formula	space group	system	functional	remark	highest-frequency Γ mode without LO–TO splitting [1/cm]
TaRuCo	P63/mmc	+1.5% uniaxial strain along [0001]	DFT-r2SCAN	without LO-TO splitting	259
CrGe	P213, no. 198	-	DFT-r2SCAN	without LO-TO splitting	306
InGa3AlAs2Sb3	Cm	-	PET-MAD-S 1.6 (machine-learned potential)	without LO-TO splitting	328
W5Ag	Cmmm	+2% biaxial strain in the (001) plane, other dimensions held	DFT-HSE06	without LO-TO splitting	198
FePdRhGe	F-43m	-	SevenNet-0 (machine-learned potential)	without LO-TO splitting	193
CdGa4Bi4Se	R3m, no. 160	-	DFT-PBEsol	without LO-TO splitting	221
In8SnPb	C2/m	-2.4% biaxial strain in the (010) plane, other dimensions held	DFT-PBEsol	without LO-TO splitting	127
CsMgSbBr6	P312, no. 149	at p = 3 GPa	BEEF-vdW	without LO-TO splitting	260
Pd2In3	P-3m1	-0.8% biaxial strain in the (0001) plane	PET-OMat-S (machine-learned potential)	without LO-TO splitting	165
CsKNaSb	P-3m1, no. 164	-	DFT-PBEsol	without LO-TO splitting	145
Li3EuBi2S6	C2/m	-	MACE-MPA-0 (machine-learned potential)	without LO-TO splitting	264
Co3Al2Ge2	Immm	+1% biaxial strain in the (100) plane	DFT-PBEsol	without LO-TO splitting	373